First-principles data

[r2SCAN] Ga₄In₂Mg₃ (space group C2/c, No. 15): average net Bader charge per Mg atom = 1.51 e, average net Bader charge per In atom = -0.60 e, average net Bader charge per Ga atom = -0.83 e
[r²SCAN+U+rVV10] CrTlCl₃ (space group Pnma, No. 62): average net Bader charge per Tl atom = 0.76 e, average net Bader charge per Cr atom = 1.40 e, average net Bader charge per Cl atom = -0.72 e
[r2SCAN] ordered Ga₀.₃₇₅Al₀.₆₂₅ (space group Cmmm, No. 65): average net Bader charge per Ga atom = -0.67 e, average net Bader charge per Al atom = 0.40 e
[r2SCAN] PaScCa₂S₆ (space group P2₁/c, No. 14): average net Bader charge per Ca atom = 1.56 e, average net Bader charge per Sc atom = 1.89 e, average net Bader charge per Pa atom = 2.35 e, average net Bader charge per S atom = -1.23 e
[r²SCAN+rVV10] C₇H₅ON (space group P1̄, No. 2): average net Bader charge per C atom = 0.22 e, average net Bader charge per H atom = 0.20 e, average net Bader charge per O atom = -1.22 e, average net Bader charge per N atom = -1.33 e
[r2SCAN] PtFe₂W (space group P4/mmm, No. 123): average net Bader charge per W atom = 0.64 e, average net Bader charge per Fe atom = 0.29 e, average net Bader charge per Pt atom = -1.23 e
[r2SCAN] Al₂GaPd₈ (space group C2/m, No. 12): average net Bader charge per Pd atom = -0.57 e, average net Bader charge per Ga atom = 0.64 e, average net Bader charge per Al atom = 1.95 e
[r²SCAN+U+rVV10] CoO₂F₄ (space group P1̄, No. 2): average net Bader charge per Co atom = 2.00 e, average net Bader charge per O atom = 0.20 e, average net Bader charge per F atom = -0.60 e
[r2SCAN] Sn₅Ca (space group P6/mmm, No. 191): average net Bader charge per Ca atom = 1.37 e, average net Bader charge per Sn atom = -0.27 e
[r2SCAN] Al₃Ni₁₂Ge (space group P4/mmm, No. 123): average net Bader charge per Ni atom = -0.53 e, average net Bader charge per Al atom = 2.05 e, average net Bader charge per Ge atom = 0.22 e
[r2SCAN] Mo₅V (space group Cmmm, No. 65): average net Bader charge per V atom = 0.75 e, average net Bader charge per Mo atom = -0.15 e
[r2SCAN] Zn₃PtNi₂Hf₃ (space group P6̄2m, No. 189): average net Bader charge per Hf atom = 1.63 e, average net Bader charge per Ni atom = -1.40 e, average net Bader charge per Pt atom = -1.48 e, average net Bader charge per Zn atom = -0.20 e
[r2SCAN] TaNb5Mo6 (space group Immm): average net Bader charge per Ta atom = 0.49 e, average net Bader charge per Nb atom = 0.59 e, average net Bader charge per Mo atom = -0.57 e
[r2SCAN] InPt₂Gd (space group P6₃/mmc, No. 194): average net Bader charge per Gd atom = 1.69 e, average net Bader charge per Pt atom = -1.16 e, average net Bader charge per In atom = 0.63 e
[r2SCAN] Nb₂TaSi₆ (space group C222, No. 21): average net Bader charge per Ta atom = 0.95 e, average net Bader charge per Nb atom = 0.90 e, average net Bader charge per Si atom = -0.46 e
[r2SCAN] Ta4RhPt3 (space group C2/m): average net Bader charge per Ta atom = 1.15 e, average net Bader charge per Rh atom = -0.82 e, average net Bader charge per Pt atom = -1.26 e
[r2SCAN] Sr2Ir2In (space group Immm): average net Bader charge per Sr atom = 1.32 e, average net Bader charge per Ir atom = -1.38 e, average net Bader charge per In atom = 0.12 e
[r2SCAN] Sc3HfCu2 (space group P4mm): average net Bader charge per Sc atom = 1.12 e, average net Bader charge per Hf atom = 0.09 e, average net Bader charge per Cu atom = -1.59 e
[r²SCAN+U] CoAgF₄ (space group P2₁/c, No. 14): average net Bader charge per Ag atom = 0.90 e, average net Bader charge per Co atom = 1.96 e, average net Bader charge per F atom = -0.71 e
[r²SCAN+U] V₃Cr₂Li₅O₁₀ (space group P1̄, No. 2): average net Bader charge per Li atom = 0.90 e, average net Bader charge per Cr atom = 1.81 e, average net Bader charge per V atom = 1.90 e, average net Bader charge per O atom = -1.38 e
[r2SCAN] RuCo₃La₈ (space group Cm, No. 8): average net Bader charge per La atom = 0.76 e, average net Bader charge per Co atom = -1.48 e, average net Bader charge per Ru atom = -1.67 e
[r2SCAN] Sr2RhO4 (space group I4/mmm): average net Bader charge per Sr atom = 1.60 e, average net Bader charge per Rh atom = 1.62 e, average net Bader charge per O atom = -1.21 e
[r2SCAN] RuCoLa₂Ge₂ (space group P4̄m2, No. 115): average net Bader charge per La atom = 1.24 e, average net Bader charge per Co atom = -0.30 e, average net Bader charge per Ru atom = -0.73 e, average net Bader charge per Ge atom = -0.73 e
[r²SCAN+rVV10] AgYSrBr₆ (space group P3̄1c, No. 163): average net Bader charge per Ag atom = 0.54 e, average net Bader charge per Sr atom = 1.61 e, average net Bader charge per Y atom = 2.11 e, average net Bader charge per Br atom = -0.71 e